In₄PAsSb₂ [R3m, #160], ε_biax = +1% in the (0001) plane / SevenNet-0 (machine-learned potential) / strain energy: 1.125 meV/atom / average of the two in-plane principal stresses (tension taken as positive): 0.569 GPa
Al₂O₃ [R3m, #160], ε_biax = +1.5% in the (0001) plane, all other strains zero / r2SCAN meta-GGA / strain energy: 7.855 meV/atom / average of the two in-plane principal stresses (tension taken as positive): 8.969 GPa
CrTi₂HfN₄ [P2/m, #10], ε_biax = +1.6% in the (001) plane / PET-OMat-S (machine-learned potential) / strain energy: 6.511 meV/atom / average of the two in-plane principal stresses (tension taken as positive): 6.502 GPa
La2Al3In [Pmm2], -1% biaxial strain in the (001) plane / PET-OMAD-S (machine-learned potential) / strain energy: 1.532 meV/atom / average of the two in-plane principal stresses (tension taken as positive): -1.024 GPa
cubic CsO₄Cl, ε_biax = +2.4% in the (111) plane / GGA-PBE / strain energy: 0.591 meV/atom / average of the two in-plane principal stresses (tension taken as positive): 0.325 GPa
MgCdZnO₃ [P2₁, #4], ε_biax = +3% in the (001) plane / r2SCAN meta-GGA / strain energy: 6.269 meV/atom / average of the two in-plane principal stresses (tension taken as positive): 2.188 GPa
MoSe2, sheet, +0.5% biaxial strain in its plane / GGA-PBE / strain energy: 0.542 meV/atom / average in-plane stress (tensile positive): 0.662 N/m
GeSc2Se2Te2 [Imm2], -3.6% uniaxial strain along [001] / PET-OMAD-S (machine-learned potential) / strain energy: 15.10 meV/atom / stress along the uniaxial loading direction (positive for tension): -5.575 GPa
bridgmanite (MgSiO3) [Pnma], +1.5% uniaxial strain along [100], other dimensions held / PET-MAD-S 1.6 (machine-learned potential) / strain energy: 2.941 meV/atom / stress along the uniaxial loading direction (positive for tension): 7.569 GPa
MgZn4O5 [Imm2], +2.4% uniaxial strain along [010], other dimensions held / r2SCAN meta-GGA / strain energy: 4.417 meV/atom / stress along the uniaxial loading direction (positive for tension): 5.154 GPa
ordered Cd₀.₅Zn₀.₅S [P3m1, #156], ε_[0001] = -2.4%, uniaxial / PET-OMat-S (machine-learned potential) / strain energy: 3.744 meV/atom / stress along the uniaxial loading direction (positive for tension): -2.117 GPa
FePtPdNi [Pmmm], +1.5% biaxial strain in the (010) plane / EAM (force field) / strain energy: 2.940 meV/atom / average of the two in-plane principal stresses (tension taken as positive): 2.358 GPa
Ta₂CS [Amm2, #38], ε_biax = +2.4% in the (001) plane, all other strains zero / MACE-MPA-0 (machine-learned potential) / strain energy: 18.96 meV/atom / average of the two in-plane principal stresses (tension taken as positive): 8.248 GPa
ordered TiSi₀.₇₅Ge₀.₂₅ [Pmmm, #47], ε_biax = +1% in the (010) plane / PET-OMat-S (machine-learned potential) / strain energy: 1.758 meV/atom / average of the two in-plane principal stresses (tension taken as positive): 1.767 GPa
PtNiGe₂ [Pmc2₁, #26], ε_[010] = -2.4%, uniaxial / PET-OMat-S (machine-learned potential) / strain energy: 2.933 meV/atom / stress along the uniaxial loading direction (positive for tension): -2.583 GPa
quartz (SiO₂) [P3₂21, #154], ε_biax = -1% in the (0001) plane / Vashishta (force field) / strain energy: 0.601 meV/atom / average of the two in-plane principal stresses (tension taken as positive): -0.757 GPa
ordered In₀.₂₅Al₀.₇₅N [Cm, #8], ε_[001] = +0.5%, uniaxial / PET-OMAD-S (machine-learned potential) / strain energy: 0.230 meV/atom / stress along the uniaxial loading direction (positive for tension): 1.242 GPa
Ni₂AgIn [P-6m2, #187], ε_biax = -1.5% in the (0001) plane / MACE-MPA-0 (machine-learned potential) / strain energy: 3.493 meV/atom / average of the two in-plane principal stresses (tension taken as positive): -2.318 GPa
PtNi₇Si₈ [Cm, #8], ε_[010] = -1.5%, uniaxial / MACE-MPA-0 (machine-learned potential) / strain energy: 0.531 meV/atom / stress along the uniaxial loading direction (positive for tension): -0.906 GPa
stannite Cu₂HgGeS₄ [I-42m, #121], ε_biax = +0.75% in the (001) plane / GGA-PBEsol / strain energy: 0.545 meV/atom / average of the two in-plane principal stresses (tension taken as positive): 0.606 GPa
CuInAsCl [I2₁2₁2₁, #24], ε_biax = +2.4% in the (001) plane / PET-MAD-S 1.6 (machine-learned potential) / strain energy: 4.157 meV/atom / average of the two in-plane principal stresses (tension taken as positive): 1.136 GPa
ordered Sc₀.₅In₀.₅N [P3m1, #156], ε_biax = +3.6% in the (0001) plane, all other strains zero / GGA-PBE / strain energy: 35.77 meV/atom / average of the two in-plane principal stresses (tension taken as positive): 9.789 GPa
BaCaGa₄O₈ [Imm2, #44], ε_biax = +2% in the (001) plane, all other strains zero / PET-OMAD-S (machine-learned potential) / strain energy: 6.525 meV/atom / average of the two in-plane principal stresses (tension taken as positive): 3.544 GPa
tetragonal ZrO₂, ε_biax = +3.6% in the (001) plane / GGA-PBEsol / strain energy: 47.37 meV/atom / average of the two in-plane principal stresses (tension taken as positive): 18.11 GPa